Calculated properties

an O-vacancy defect near the HfO2(100) (orthorhombic)/SiO2 (amorphous) interface (5.9 Å into the amorphous SiO2 from interface 2, at a site bonded to 2 Si) was studied in HISS (remark: one site in one model; shallow levels aren't counted), where its favoured charge state with the Fermi level at the valence band edge of orthorhombic HfO2 equals 2 e and its equilibrium defect charge state for EF at the orthorhombic HfO2 CBM equals 0.00 e.